Computed values

[r2SCAN shifted to the HSE06 gap] CeLi2O3 (Cmmm): index of refraction along a at a wavelength of 589 nm = 2.00, refractive index n_b at 589 nm = 1.85, n (E ∥ c, λ = 589 nm) = 2.08
[r2SCAN+rVV10] BrS3Tl (P-1): effective electron mass at 2° to the a direction = 1.2 m0, electron effective mass along a direction 17° from [001] = 4.8 m0, electron effective mass at 15° from the normal to the ac plane = 7.5 m0
[r²SCAN] CuIn7Sr2 (P-4m2): V/N = 27.1 Å3/atom
[r2SCAN+rVV10] C12H9Cl2NO4 (P-1): shortest H–O distance = 0.99 Å, shortest H–N distance = 1.05 Å, shortest C–H distance = 1.08 Å, shortest C–O distance = 1.22 Å, shortest C–N distance = 1.34 Å, C–C nearest-neighbor distance = 1.36 Å
[r²SCAN] BaGe(BO3)2 (R-3): conduction-band effective mass = 1.20 m0
[r²SCAN] Ga4PtRh5 (P4/mmm): DOS at the Fermi level = 0.59 per eV per atom
[r²SCAN] CaCo4B (P6/mmm): maximum sphere-projected spin moment = 2.09 Bohr magnetons, energy difference E_non-AM − E_AM between the most stable non-altermagnetic and altermagnetic orders = -150 meV per magnetic atom
[r²SCAN] GeIr5Ti2 (Pbam): abs. cross section per particle volume (small sphere in water, 400–700 nm) = 5.5 μm²/μm³, abs. cross section per particle volume (small sphere in water, 700–1350 nm) = 2.4 μm²/μm³
[r²SCAN] IrSr2 (Fm-3m): V/N = 31.3 Å3/atom
[r2SCAN+rVV10 shifted to the HSE06 gap] CdSn2Cl6 (C2/m): E_onset (direct absorption, α = 1/μm) = 4.07 eV, calculated E_onset − E_g = 0.34 eV, E_onset (direct absorption, α = 10/μm) = 4.55 eV, direct optical absorption coefficient α at λ = 589 nm = 0.00 per μm, η_max of an ideal 0.5 μm thick solar cell (direct transitions only) = 0.0 %
[r2SCAN+U shifted to the HSE06 gap] wolframite-type MnO4Re (P2/c): n(0) = 2.78, clamped-ion dielectric permittivity ε(∞) = 7.72, RI at 589 nm = 2.32, zero-frequency electronic birefringence Δn(0) = 0.408, 589 nm birefringence = 0.944, E_onset (direct absorption, α = 1/μm) = 1.62 eV
[r²SCAN] AlCrTa6 (Pm-3): DOS at the Fermi level = 0.70 per eV per atom
[r²SCAN] VFeB4 (P6/mmm): relative change in magnetic moment per unit volumetric strain, (dM/M)/(dV/V) = 3.09, bulk modulus of elasticity = 207 GPa
[r²SCAN] Sr2ScVO6 (Fm-3m): pressure coefficient of the band gap dE_g/dP = 10.1 meV/GPa, calculated derivative of the band gap with respect to ln V = -1.74 eV, calculated dE_g^dir/d ln V = -1.83 eV, bulk modulus of elasticity = 172 GPa
[HSE06] Br2Cs3F6Sb (C2/m): calculated band gap = 3.84 eV
[r²SCAN] Zr3Pt2In3 (P-62m): elastic tensor component C11 = 205 GPa, elastic tensor component C12 = 96.1 GPa, elastic tensor component C13 = 103 GPa, elastic tensor component C33 = 151 GPa, elastic tensor component C44 = 71.4 GPa